Calculated properties

Compound; System; Functional; Remark; IR band strength lost per cell, taken as that of one line with the same peak amplitude [km/mol]
β-Si₃N₄(10-10) with 4.5 NH₂/nm² and 4.5 NH/nm²; loss peak (mostly the symmetric N-H stretch of hydrogen-bonded NH2 bonded to Si) in the infrared difference spectrum (after less before, reacting groups only, field normal to the surface, 20 cm-1 line width) of the step N-H* + SiMe3(NMe2) → N-SiMe3* + HNMe2, cell covering 1.3 square nanometres; r2SCAN+rVV10; "not checked against measurements; the product may have lower forms"; 2.4
α-cristobalite SiO2(101) with 4.9 single silanols per nm²; loss peak (mostly the O-H stretch of weakly hydrogen-bonded OH bonded to Si) in the infrared difference spectrum (after less before, reacting groups only, field normal to the surface, 20 cm-1 line width) of the step O-HfCl3* + NH3 → O-HfCl2(NH2)* + HCl (earlier: HfCl4 binds at O-H and loses Cl as HCl), 1.6 nm² cell; r2SCAN+rVV10; "not checked against measurements; the product may have lower forms"; 2.7